DFT results

Calculations on a (11-20)-cut slab of NaAcTe2 (around 9 Å thick, {110} surface in the parent cubic setting, substitutional Bi on the outermost Ac sites) with DFT-r2SCAN yield an electron affinity of 3.84 eV.